Computed values

Within PET-OMat-S (machine-learned potential), V3Mo3Sb2 (R32, rhombohedral) is found to have an arithmetic mean of the Voigt and Reuss shear moduli of 95.70 GPa, a Hill Young's modulus EH of 246.4 GPa, a stiffness matrix element C11 of 318.9 GPa, a stiffness matrix element C12 of 130.9 GPa, a stiffness matrix element C13 of 131.6 GPa and a stiffness matrix element C33 of 314.5 GPa.

Within PBEsol, MgSr2Zn (P4/mmm) is found to have a mass density of 3.513 g/cm3, a mean NN distance of 3.385 Å, a cell length a of 3.923 Å, a cell parameter along the c axis of 8.135 Å and a mean Sr-site bond distance (CN = 13) of 3.609 Å.